Calculated properties

compound & space group & case & theory & remark & volume [Å³ per atom] \\
\hline
hexagonal Hf$_{3}$ZrC$_{2}$N$_{2}$ & P$\bar{6}$m2 & - & SG4 & - & 12 \\
rhombohedral In$_{4}$NP$_{3}$ & R3m & - & GFN1-xTB (tight binding) & - & 24 \\
tetragonal GeSi$_{5}$ & I$\bar{4}$m2 & under 2 GPa pressure & r2SCAN & - & 20 \\
tetragonal MgCdSn$_{2}$Sb$_{4}$ & I$\bar{4}$ & - & PBEsol & - & 34 \\
Tl3BiSe4 & I4/mmm & - & PBEsol+D3(BJ) & - & 26 \\
Y6C3Se2S & C2/m & +0.5% biaxial strain in the (001) plane & PBEsol & - & 19 \\
monoclinic FrAgCu$_{2}$TeSe & C2/m & (2,2) superlattice & PET-MAD-S 1.6+D3(BJ) (machine-learned potential) & doubtful: it relaxed to a cell whose proportions differ from the given one's by over 8% & 33 \\
tetragonal Al$_{3}$PSb$_{2}$ & I$\bar{4}$m2 & -3% equibiaxial strain in (001) & PBEsol & - & 25 \\
Ru2AlSi & Fm-3m & - & r2SCAN & - & 13 \\
orthorhombic ordered Ga$_{0.25}$In$_{0.75}$N & Pmn2$_{1}$ & - & PET-OMAD-S (machine-learned potential) & - & 14 \\
tetragonal MoMnFeAl & P4mm & +3.6% equibiaxial strain in (100) & r2SCAN & - & 13 \\
hexagonal TiAgIn & P6$_{3}$/mmc & - & PBEsol & - & 18 \\